Simulation summary

r2SCAN+rVV10 predicts that As1 O6 Pb1 Sb1 (space group P312) has a conduction-band effective mass of 0.38 m_0.
WC gives Ge1 Hf1 O6 Zn2 (space group R3) a conduction-band effective mass of 0.30 m_0.
PBEsol predicts that Hf4Sn2SiGeO16 (space group P-4m2) has a conduction-band effective mass of 0.47 m_0.
non-SCC DFTB+LJ (tight binding) predicts that a sheet of 3R-MoS2 (space group R3m) (4 layers) has a conduction-band effective mass of 0.60 m_0.
revTPSS predicts that O7 Sc2 Si1 Ti1 (space group Cm) (remark: doubtful) has a conduction-band effective mass of 3.62 m_0.
PBEsol predicts that Al1 In2 O6 Sc1 (space group R3) has a conduction-band effective mass of 0.30 m_0.
PBE+D2 predicts that a two-dimensional structure of Ge1 Sb2 Se2 Te2 (space group R3m) (1 monolayer) has a conduction-band effective mass of 0.13 m_0.
PBE+D3(BJ) gives As1 Ge2 P1 (space group Cm) (remark: doubtful: the gap is so narrow that the bands may be inverted) a conduction-band effective mass of 0.13 m_0.